Simulation summary

1. SiO2 with an Os3Ti metal gate: r²SCAN with HSE06 band edges (remark: a learned potential made the glass; doubtful) hole Schottky barrier 5.20 eV
2. P4/mbm Nb3Si2(110) on I4/mmm Bi2O2Te(103): r²SCAN+rVV10 with HSE06 band edges (remark: this method failed a lab check: a barrier's change between two metals on one substrate) hole Schottky barrier 0.698 eV
3. HfO2 with a Co3Ni metal gate: r²SCAN with HSE06 band edges (remark: a learned potential made the glass; doubtful) hole Schottky barrier 3.56 eV
4. BaCd on amorphous Al2O3: r²SCAN with HSE06 band edges (remark: a learned potential made the glass; doubtful) hole Schottky barrier 5.05 eV
5. P4/nmm TaMoN(001) on Fm-3m PbTe(100): r²SCAN+rVV10 with HSE06 band edges (remark: this method failed a lab check: a barrier's change between two metals on one substrate) hole Schottky barrier 1.10 eV
6. GaN–Al0.5Hf0.5O1.07N0.46 interface: r²SCAN with hybrid band edges (remark: a learned potential made the glass) valence band offset (barrier for holes) 0.150 eV
7. Ir on amorphous HfO2: r²SCAN with HSE06 band edges (remark: a learned potential made the glass; doubtful) hole Schottky barrier 3.14 eV
8. GaN–Al0.8Zr0.2O1.6 interface: r²SCAN with hybrid band edges (remark: a learned potential made the glass) valence band offset (barrier for holes) 1.23 eV
9. ZrO2 with a Mo3Zr metal gate: r²SCAN with HSE06 band edges (remark: a learned potential made the glass; doubtful) hole Schottky barrier 4.11 eV
10. GaN–P0.7Mg0.3O2.05 interface: r²SCAN with hybrid band edges (remark: a learned potential made the glass) valence band offset (barrier for holes) 2.16 eV
11. Al2O3 with an Au3Mo metal gate: r²SCAN with HSE06 band edges (remark: a learned potential made the glass; doubtful) hole Schottky barrier 3.64 eV
12. HfO2 with an YSi3 metal gate: r²SCAN with HSE06 band edges (remark: a learned potential made the glass; doubtful) hole Schottky barrier 4.34 eV